At the transition-state theory on r2SCAN+rVV10 level, an isolated Ir adatom on Al(111) under 1.5% biaxial compressive strain (remark: not checked against measurements; the prefactor is assumed, and may be tenfold off) shows a k_ex per path, adatom ↔ surface atom (T = 25 °C) of 870 s⁻¹, a k_ex per path, adatom ↔ surface atom (T = 100 °C) of 100000 s⁻¹, a k_ex per path, adatom ↔ surface atom (T = 250 °C) of 2.6e+07 s⁻¹ and a k_ex per path, adatom ↔ surface atom (T = 400 °C) of 6.1e+08 s⁻¹.
According to transition-state theory on PBEsol with r2SCAN+rVV10's prefactor, a Ti adatom on Au(100) (remark: the same calculation in r2SCAN+rVV10 missed its lab check on barriers; the adatom is metastable, as it's lower once it enters or rearranges the surface; functionals disagree on its spin; the prefactor is assumed, and may be tenfold off; only a scale, as the barrier is under 3 kT) has a k_ex per path, adatom ↔ surface atom (T = 250 °C) of 4e+11 s⁻¹ and a k_ex per path, adatom ↔ surface atom (T = 400 °C) of 7e+11 s⁻¹.